Within HSE06 ΔSCF on r2SCAN+rVV10 geometries, a C atom (in a molecule with no bond to the surface; bonded to 3 H and C; one of 4 alike) of intact adsorbed SiH2(NEt2)2 on SiO₂(101) (α-cristobalite, single SiOH: 4.9 nm⁻²) (adsorption density 0.61 nm⁻²) (remark: not checked against measurements) is found to have a core-level C 1s binding-energy shift (relative to C bonded to 3 H and C in gaseous SiH2(NEt2)2) of 0.36 eV.